Simulation summary

Crystal & Symmetry & Functional & Result \\
\hline
triclinic NiZnP$_{2}$O$_{7}$ & P$\bar{1}$ & r2SCAN+U & elastic constant (C11) 132 GPa; elastic constant (C12) 104 GPa; elastic constant (C13) 89.0 GPa; elastic constant (C22) 265 GPa; elastic constant (C23) 99.6 GPa; elastic constant (C33) 199 GPa \\
Sr6Ge2ON & Fm-3m & r2SCAN+rVV10 & elastic constant (C11) 95.0 GPa; elastic constant (C12) 29.4 GPa; elastic constant (C44) 36.7 GPa \\
YMgSn & I4/mmm & DFT (r2SCAN) & elastic constant (C11) 113 GPa; elastic constant (C12) 51.3 GPa; elastic constant (C13) 22.5 GPa; elastic constant (C33) 134 GPa; elastic constant (C44) 33.5 GPa; elastic constant (C66) 68.8 GPa \\
orthorhombic SrBa$_{2}$Te$_{3}$ & Immm & r2SCAN+rVV10 & elastic constant (C44) 12.8 GPa; elastic constant (C55) 36.1 GPa; elastic constant (C66) 12.9 GPa \\
orthorhombic Zn$_{2}$Au$_{3}$Ba$_{3}$ & Cmcm & DFT (r2SCAN) & elastic constant (C11) 55.2 GPa; elastic constant (C12) 25.5 GPa; elastic constant (C13) 20.9 GPa; elastic constant (C22) 45.7 GPa; elastic constant (C23) 24.5 GPa; elastic constant (C33) 39.8 GPa \\
monoclinic RuFeV$_{2}$Sb$_{2}$ & Pm & DFT (r2SCAN) & elastic constant (C11) 182 GPa; elastic constant (C12) 82.4 GPa; elastic constant (C13) 86.9 GPa; elastic constant (C22) 181 GPa; elastic constant (C23) 86.6 GPa; elastic constant (C33) 178 GPa \\
triclinic MnMg$_{2}$SbO$_{6}$ & P1 & r2SCAN+U & elastic constant (C45) -3.6 GPa; elastic constant (C46) -4.7 GPa; elastic constant (C56) -1.9 GPa \\
rhombohedral Cd$_{3}$TeO$_{6}$ & R$\bar{3}$ & DFT (r2SCAN) & elastic constant (C15) 11.4 GPa \\
Bi(TeO3)I & P21/c & r2SCAN+rVV10 & elastic constant (C44) 28.6 GPa; elastic constant (C55) 14.6 GPa; elastic constant (C66) 7.1 GPa; elastic constant (C15) 1.6 GPa; elastic constant (C25) -2.1 GPa; elastic constant (C35) -5.1 GPa \\
orthorhombic InRu$_{5}$Sc$_{6}$ & Immm & DFT (r2SCAN) & elastic constant (C44) 57.0 GPa; elastic constant (C55) 76.5 GPa; elastic constant (C66) 55.3 GPa \\
cubic Zr$_{3}$HfN & Pm$\bar{3}$m & DFT (r2SCAN) & elastic constant (C11) 219 GPa; elastic constant (C12) 103 GPa; elastic constant (C44) 93.2 GPa \\
tetragonal InRh$_{2}$Ti$_{2}$ & P4/mbm & DFT (r2SCAN) & elastic constant (C11) 241 GPa; elastic constant (C12) 140 GPa; elastic constant (C13) 113 GPa; elastic constant (C33) 274 GPa; elastic constant (C44) 47.0 GPa; elastic constant (C66) 54.5 GPa \\
triclinic C$_{18}$H$_{16}$CdN$_{14}$O$_{2}$ & P$\bar{1}$ & r2SCAN+rVV10 & elastic constant (C11) 25.4 GPa; elastic constant (C12) 16.8 GPa; elastic constant (C13) 14.3 GPa; elastic constant (C22) 63.2 GPa; elastic constant (C23) 44.3 GPa; elastic constant (C33) 50.1 GPa \\
HoPt2Si & Pnma & DFT (r2SCAN) & elastic constant (C11) 247 GPa; elastic constant (C12) 133 GPa; elastic constant (C13) 112 GPa; elastic constant (C22) 346 GPa; elastic constant (C23) 113 GPa; elastic constant (C33) 200 GPa \\
ilmenite-type TlSbO3 & R-3 & r2SCAN+rVV10 & elastic constant (C15) -5.1 GPa \\
tetragonal Ga$_{2}$AuPdCa & P4/nmm & DFT (r2SCAN) & elastic constant (C11) 106 GPa; elastic constant (C12) 66.3 GPa; elastic constant (C13) 84.1 GPa; elastic constant (C33) 136 GPa; elastic constant (C44) 38.2 GPa; elastic constant (C66) 27.5 GPa \\
Na3IrO4 & Cmmm & DFT (r2SCAN) & elastic constant (C44) 59.7 GPa; elastic constant (C55) 57.0 GPa; elastic constant (C66) 55.4 GPa \\
CaMg2Si2 & I4/mmm & DFT (r2SCAN) & elastic constant (C11) 112 GPa; elastic constant (C12) 21.4 GPa; elastic constant (C13) 32.0 GPa; elastic constant (C33) 135 GPa; elastic constant (C44) 32.5 GPa; elastic constant (C66) 27.5 GPa \\
trigonal WV$_{8}$Nb$_{3}$ & P3m1 & DFT (r2SCAN) & elastic constant (C11) 310 GPa; elastic constant (C12) 156 GPa; elastic constant (C13) 164 GPa; elastic constant (C33) 286 GPa; elastic constant (C44) 57.8 GPa; elastic constant (C14) -1.4 GPa \\
Ag8In2Ga & C2/m & DFT (r2SCAN) & elastic constant (C44) 39.3 GPa; elastic constant (C55) 12.0 GPa; elastic constant (C66) 36.6 GPa; elastic constant (C15) -10.3 GPa; elastic constant (C25) -2.4 GPa; elastic constant (C35) 12.0 GPa \\
orthorhombic RuS$_{2}$ & Pnnm & DFT (r2SCAN) & elastic constant (C44) 83.6 GPa; elastic constant (C55) 146 GPa; elastic constant (C66) 132 GPa \\
Cu3Ag & C2/m & DFT (r2SCAN) & elastic constant (C44) 60.0 GPa; elastic constant (C55) 49.4 GPa; elastic constant (C66) 53.9 GPa; elastic constant (C15) 30.7 GPa; elastic constant (C25) -6.7 GPa; elastic constant (C35) -25.5 GPa \\
orthorhombic WTi$_{2}$Si$_{6}$ & C222 & DFT (r2SCAN) & elastic constant (C44) 131 GPa; elastic constant (C55) 130 GPa; elastic constant (C66) 164 GPa \\
tetragonal ZnZrHfMg & P4mm & DFT (r2SCAN) & elastic constant (C11) 131 GPa; elastic constant (C12) 37.3 GPa; elastic constant (C13) 71.2 GPa; elastic constant (C33) 113 GPa; elastic constant (C44) 70.5 GPa; elastic constant (C66) 29.5 GPa \\